Simulation summary

In2FeYb (space group Cmcm)
functional: HSEsol
electronic density of states near the Fermi level (within about 0.2 eV): 0.387 states/eV per atom
degree of spin polarisation around EF: -23.80 %
maximum atom-resolved spin moment: 3.040 μB